## substitutional defect Fe_Te in an unsupported 2H-MoTe2 sheet one monolayer thick
r2SCAN+rVV10 results
remark: such values missed their lab check
(+1/0) CTL above the VBM: 0.27 eV
(+1/0) CTL below the CBM: 0.90 eV
absolute (+1/0) transition level (vacuum level = 0): -4.80 eV
(0/-1) CTL above the VBM: 0.94 eV
(0/-1) CTL below the CBM: 0.24 eV
absolute (0/-1) transition level (vacuum level = 0): -4.14 eV

## amorphous indium gallium zinc oxide with an atomic ratio of In:Ga:Zn = 1:3:2, Zn atom (neighbours O at 1.97, 1.97, 2.01 and 2.10 Å; nearest metal Ga at 3.11 Å; 3.7 Å from the defect) at an O vacancy with one H 3.9 Å away (charge 0; as H on metal; the missing O was bonded to 2 Ga and 1 Zn; the metals nearest to the vacant site are Zn at 1.4 Å, Ga at 1.9 Å, Ga at 2.3 Å, Zn at 3.1 Å and Zn at 3.7 Å)
r²SCAN results
remark: not checked against measurements; a learned potential made the glass; the isotropic part lacks core polarization; this form is never the stable one in HSE06
a_iso(⁶⁷Zn): 13.1 MHz
smallest-magnitude ⁶⁷Zn A-tensor principal component: 12.0 MHz
⁶⁷Zn hyperfine coupling A_yy (intermediate-magnitude principal value): 12.2 MHz
largest-magnitude ⁶⁷Zn A-tensor principal component: 15.1 MHz

## amorphous In-Ga-Zn oxide (In:Ga:Zn = 1:1:4), Zn atom (bonded to 4 O at 1.91 to 2.08 Å), defect-free, quenched sample 6
LAK on r2SCAN geometries results
remark: such values missed their lab check; a learned potential made the glass
QCC C_Q for Zn-67: 22.8 MHz

## gaseous AlMe2(hmds)⁻, doublet, anion of: (bis(trimethylsilyl)amido)dimethylaluminium
ωB97X-D3(BJ) results
remark: the ion is at best metastable
Hirshfeld charge q(Al): 0.23 e
q_Hirshfeld per Me ligand: -0.33 e
net Hirshfeld charge on the bis(trimethylsilyl)amide (HMDS) ligand: -0.58 e
Hirshfeld spin density on Al: 0.62
Hirshfeld spin population of each methyl group bound to the central atom: 0.09
Hirshfeld spin population on the bis(trimethylsilyl)amido ligand: 0.21

## conversion of gaseous TiF4 + Si2Cl6 + 5 H2 into solid TiSi2 and gaseous 6 HCl + 4 HF
RPBE//rev-vdW-DF2 results
remark: this method missed its lab check, putting depositions too far uphill
E_elec(products) − E_elec(reactants): 8.13 eV
thermodynamic driving force as ΔG of reaction at 200 °C, each gas at 1 bar: 6.23 eV
thermodynamic driving force as ΔG of reaction at 300 °C, each gas at 1 bar: 5.78 eV
thermodynamic driving force as ΔG of reaction at 400 °C, each gas at 1 bar: 5.34 eV

## rhombohedral LaAlO3 in R-3c, Sr on La's site next to interstitial H, in its lowest form at each charge
HSEsol results
remark: rough, as the host's stress is far from linear; depends on the cell's size; not checked against measurements
Ω_rel for q = +1 with E_F at the valence-band maximum: 3.9 Å^3
relaxation volume for q = +1, E_F at the CBM: 2.2 Å^3

## otherwise clean Ge(001)-2×1, reaction PCl2* → PCl* + Cl* (decomposition of an adsorbed fragment; the group's Cl moves to a surface Ge atom that is two bonds from its site, and its P atom bonds to a surface Ge atom that is bonded to its site) at neighbouring atoms of two dimers in one row (Ge-PCl2 and Ge-Cl), 2.56 nm² cell
RPBE//r2SCAN+rVV10 results
remark: r2SCAN+rVV10 missed its lab check on barriers; a spin crossing wasn't calculated
activation energy: 0.64 eV
barrier for the reverse reaction: 0.95 eV

## diffusion of subsurface O toward the Al-terminated θ-CuAl2(001) surface, most weakly bound atom of a 5.5 atoms/nm² O adlayer (4 per cell), the rest remaining adsorbed, from its most stable site at a depth of 2.15–5 Å to its most stable subsurface site within 2.15 Å of the surface
rev-vdW-DF2 results
remark: not checked against measurements; not the effective barrier, as the route passes a lower minimum that would trap the atom
E_TS − E_IS without zero-point energy: 1.22 eV

## C in Fd-3m, N on C's site next to a vacancy of C, charge +1, C3v symmetry
r²SCAN results
average N–C bond length over 3 bonds to the defect N: 1.482 Å
total spin magnetic moment: 0 μ_B

## Ge-Ge bond breaking by HF in aqueous germanium etching (cluster model Ge(GeH3)(OH)2-GeH3), plus 6 explicit H2O, etchant conc. 1 M, proceeding associatively
r2SCAN-D4/SMD//B3LYP-D4 results
remark: this method missed its lab check
Gibbs free energy of association of the separated reactants into the reactant complex at 25 °C: 10.2 kJ/mol
free energy of the Ge–F bond-forming transition state TS1 relative to the isolated reactants at 25 °C: 56.9 kJ/mol
ΔG of the first intermediate (adduct) vs. separated reactants at 25 °C: 42.0 kJ/mol
G(TS2) − G(separated reactants) for the Ge–Ge bond-breaking step at 25 °C: 118.2 kJ/mol
G_rel of intermediate 2 after bond scission and attachment of a new group to the center (25 °C, reference: separated reactants): 110.1 kJ/mol
Gibbs free energy of the product complex relative to the separated reactants at 25 °C: 1.9 kJ/mol

## amorphous indium gallium zinc oxide with an atomic ratio of In:Ga:Zn = 2:1:3, O atom (bonded to 3 In and 1 Zn; 2.77 Å from the defect) at an O vacancy (charge 0; the missing O was bonded to 2 In and 2 Zn; nearest metals Zn at 1.4 Å, In at 1.8 Å, Zn at 1.9 Å, In at 2.5 Å and In at 3.5 Å)
r²SCAN results
remark: such values missed their lab check; a learned potential made the glass
¹⁷O QCC (C_Q): 3.11 MHz
asymmetry parameter η of the electric field gradient tensor: 0.80

## amorphous oxide of In and Ga in the atomic ratio 1:5, O atom (of a hydroxyl; neighbours Ga at 1.82 Å (which has 4 O), Ga at 2.05 Å (6 O); H at 0.980 Å; 0.98 Å from the defect) at interstitial H (charge -1; as a hydroxyl; nearest metals Ga at 2.3 Å, Ga at 2.6 Å, In at 2.7 Å, Ga at 2.8 Å and Ga at 3.1 Å)
HSE06 on r2SCAN geometries results
remark: such values missed their lab check; a learned potential made the glass; metals trap two of the electrons, and in HSE06 such forms are almost never as stable as charge +1
¹⁷O QCC (C_Q): 6.09 MHz
asymmetry parameter η of the electric field gradient tensor: 0.76

## CNH2* → NH2* + C* on Al/Ru-terminated RuAl(110)
harmonic transition-state theory on optB88-vdW//rev-vdW-DF2 results
remark: the same calculation in rev-vdW-DF2 missed its lab check on barriers
decadic logarithm of the forward rate coefficient in s⁻¹ at 200 °C: 0.5
decadic logarithm of the forward rate coefficient in s⁻¹ at 300 °C: 2.6
decadic logarithm of the forward rate coefficient in s⁻¹ at 400 °C: 4.1
log₁₀(k_−1/s⁻¹), reverse step, per site with θ = 1 for each reacting adsorbate, T = 300 °C: 3.2

## amorphous oxide of Ga and Zn in the atomic ratio 5:1, O atom (bonded to 2 Ga and 1 Zn; 2.58 Å from the defect) at an O vacancy holding one H (charge +1; as H on metal; the missing O was bonded to 3 Ga; nearest metals Ga at 1.6 Å, Ga at 1.9 Å, Ga at 2.3 Å, Ga at 3.2 Å and Ga at 3.6 Å)
r²SCAN results
remark: such values missed their lab check; a learned potential made the glass; includes a lasting rearrangement of the glass
¹⁷O QCC (C_Q): -3.38 MHz
asymmetry parameter η of the electric field gradient tensor: 0.82

## bare β-Si3N4(0001), band of the rock of CH3 bonded to N (the 2nd highest in wavenumber of 3 such; 2 modes per cell) at the reacting site after the step SiMe3(NMe2) → SiMe3* + NMe2*, 1.5 nm² cell
GGA-PBEsol results
remark: not checked against measurements; the product may have lower forms; rough, from few k-points
IR intensity per cell summed over both in-plane directions: 7.9 km/mol

## the reaction PH* → H* + P* on Si-terminated Mo5Si3(110)
harmonic transition-state theory on RPBE//rev-vdW-DF2 results
remark: the barrier may be too low, as DFT didn't follow the whole path
decadic logarithm of the forward rate coefficient in s⁻¹ at 200 °C: 11.7
decadic logarithm of the forward rate coefficient in s⁻¹ at 300 °C: 12.0
decadic logarithm of the forward rate coefficient in s⁻¹ at 400 °C: 12.1
log₁₀(k_−1/s⁻¹), reverse step, per site with θ = 1 for each reacting adsorbate, T = 300 °C: 6.2